Computed values

| formula | system | functional | remark | surface stress σ<sub>s</sub> parallel to the 5.04 Å side of the cell (+ tensile, − compressive) [N/m] | surface stress σ<sub>s</sub> perpendicular to the 5.04 Å cell vector (negative if compressive) [N/m] |
|---|---|---|---|---|---|
| freestanding HfO<sub>2</sub> membrane with (010) faces and 6 cation layers, derived from the polar oIII polymorph (Pca2_1) | c as the polar axis, uptake of 2 HF per surface in a 26 Å² cell | r2SCAN+rVV10 | not checked against measurements | -1.14 | -0.21 |